compound & system & theory & remark & mean Br-Zr ICOHP (added Br bonded to 1 Zr) [eV] & mean Br-Zr bond order ICOBI (added Br bonded to 1 Zr) \\
\hline
m-ZrO$_{2}$($\bar{1}$11) with 4.5 bridging OH nm⁻², after Br substitution of 1.5 OH nm⁻² & 1.33 nm² cell & r2SCAN+rVV10 & from a provisional projection & -2.80 & 0.50 \\